DFT results

Zr2Al in I4/mcm was studied in PBEsol + Boltzmann transport (remark: the same calculation in r2SCAN missed its lab check; the mean free path is too short for Boltzmann transport to be reliable), where its phonon-limited resistivity at 295 K (along a) equals 60.4 μΩ cm, its phonon-limited resistivity at 295 K (along c) equals 36.1 μΩ cm and its phonon-limited resistivity at 295 K (averaged over directions) equals 49.3 μΩ cm.

Within PBEsol + Boltzmann transport, CsCl-type ScAl (remark: the same calculation in r2SCAN missed its lab check) is found to have a phonon-limited resistivity at 295 K of 15.3 μΩ cm, a phonon-limited resistivity at 373 K of 20.0 μΩ cm and a phonon-limited resistivity at 673 K of 37.9 μΩ cm.

Within RPBE + Boltzmann transport with electron-phonon scattering, bcc Sr is found to have a phonon-limited resistivity at 295 K of 25.4 μΩ cm and an electron mean free path at 295 K, as ρλ over the phonon-limited resistivity of 11.8 nm.

CsCl-type LuHg in Pm-3m was studied in r²SCAN + Boltzmann transport with electron-phonon scattering (remark: this method missed its lab check), where its phonon-limited resistivity at 295 K equals 20.4 μΩ cm and its electron mean free path at 295 K, as ρλ over the phonon-limited resistivity equals 5.86 nm.

Within r²SCAN + Boltzmann transport with electron-phonon scattering, B2 TiRu (remark: this method missed its lab check) is found to have a phonon-limited resistivity at 295 K of 5.21 μΩ cm and an electron mean free path at 295 K, as ρλ over the phonon-limited resistivity of 31.6 nm.

Within RPBE + Boltzmann transport, δ-Ni2Si (remark: the same calculation in r2SCAN missed its lab check) is found to have a phonon-limited resistivity at 295 K (along a) of 20.0 μΩ cm, a phonon-limited resistivity at 295 K (along b) of 19.7 μΩ cm, a phonon-limited resistivity at 295 K (along c) of 23.5 μΩ cm and a phonon-limited resistivity at 295 K (averaged over directions) of 20.9 μΩ cm.

half-Heusler MgPtSb was studied in r²SCAN + Boltzmann transport with electron-phonon scattering (remark: this method missed its lab check), where its phonon-limited resistivity at 295 K equals 11.6 μΩ cm and its electron mean free path at 295 K, as ρλ over the phonon-limited resistivity equals 9.90 nm.

CsCl-type YAg was studied in PBEsol + Boltzmann transport with electron-phonon scattering (remark: the same calculation in r2SCAN missed its lab check), where its phonon-limited resistivity at 295 K equals 17.2 μΩ cm and its electron mean free path at 295 K, as ρλ over the phonon-limited resistivity equals 7.23 nm.

ScNi2In in Fm-3m was studied in r²SCAN + Boltzmann transport with electron-phonon scattering (remark: this method missed its lab check), where its phonon-limited resistivity at 295 K equals 14.7 μΩ cm and its electron mean free path at 295 K, as ρλ over the phonon-limited resistivity equals 6.26 nm.

L12 LaSn3 was studied in PBEsol + Boltzmann transport with electron-phonon scattering (remark: the same calculation in r2SCAN missed its lab check), where its phonon-limited resistivity at 295 K equals 19.2 μΩ cm and its electron mean free path at 295 K, as ρλ over the phonon-limited resistivity equals 4.85 nm.

hexagonal Laves phase ScOs2 was studied in r²SCAN + SOC + Boltzmann transport (remark: the same calculation in r2SCAN missed its lab check; the mean free path is too short for Boltzmann transport to be reliable), where its phonon-limited resistivity at 295 K (along a) equals 155 μΩ cm, its phonon-limited resistivity at 295 K (along c) equals 56.2 μΩ cm and its phonon-limited resistivity at 295 K (averaged over directions) equals 97.7 μΩ cm.

cubic Cd1 Na2 Pb1 in F-43m was studied in RPBE + Boltzmann transport with electron-phonon scattering (remark: the same calculation in r2SCAN missed its lab check), where its phonon-limited resistivity at 295 K equals 40.4 μΩ cm and its electron mean free path at 295 K, as ρλ over the phonon-limited resistivity equals 9.39 nm.

AgAuZn2 in Fm-3m was studied in PBEsol + Boltzmann transport with electron-phonon scattering (remark: the same calculation in r2SCAN missed its lab check), where its phonon-limited resistivity at 295 K equals 6.37 μΩ cm and its electron mean free path at 295 K, as ρλ over the phonon-limited resistivity equals 13.2 nm.

Within PBEsol + Boltzmann transport, B19 MoRh (remark: the same calculation in r2SCAN missed its lab check; the lattice has imaginary phonons at 295 K in one or more functionals) is found to have a phonon-limited resistivity at 295 K (along a) of 11.4 μΩ cm, a phonon-limited resistivity at 295 K (along b) of 9.56 μΩ cm, a phonon-limited resistivity at 295 K (along c) of 11.2 μΩ cm and a phonon-limited resistivity at 295 K (averaged over directions) of 10.6 μΩ cm.

Within PBEsol + Boltzmann transport with electron-phonon scattering, B2 ScCu in Pm-3m (remark: the same calculation in r2SCAN missed its lab check) is found to have a phonon-limited resistivity at 295 K of 21.2 μΩ cm and an electron mean free path at 295 K, as ρλ over the phonon-limited resistivity of 4.49 nm.

Within RPBE + Boltzmann transport, tetragonal Rh2 Si2 Y1 in I4/mmm (remark: the same calculation in r2SCAN missed its lab check) is found to have a phonon-limited resistivity at 295 K (along a) of 27.5 μΩ cm, a phonon-limited resistivity at 295 K (along c) of 13.2 μΩ cm and a phonon-limited resistivity at 295 K (averaged over directions) of 20.2 μΩ cm.